According to r²SCAN+rVV10, a surface Hf atom (bonded to 6 O, and to S of the adsorbate; 1.6 Å below the adsorbate-free surface's top heavy atom) beside reacted COS (turned into CHO2S (with OH from the slab, on Hf)) on monoclinic HfO₂(-111) hydroxylated to 2.3 bridged and 2.3 terminal OH groups/nm² (areal coverage of 0.76 per square nanometer) (remark: other products may be lower) has a length of the shortest hafnium–oxygen bond of 2.07 angstrom, a maximum Hf–O bond length of 2.24 angstrom and a substrate–adsorbate bond distance d(Hf–S) of 2.80 angstrom.